Q: What does r2SCAN+rVV10 give for niobium gallium carbide MAX phase?
A: The density of states within about 0.2 eV of the Fermi level is 0.415 states/eV per atom.

Q: What does PBEsol+U give for EuTi<sub>2</sub>Ir<sub>2</sub> (I4/mmm, no. 139) (on the lattice of CaTi2Ir2)?
A: The density of states within about 0.2 eV of the Fermi level is 0.858 states/eV per atom, the spin polarisation near the Fermi level is 14.37 % and the largest spin moment on one atom is 6.706 μB.